First-principles data

## Zn$_2$Cd$_3$TeSe$_4$ (space group #5)
r²SCAN+rVV10 results
net magnetic moment: 0.00 μB/atom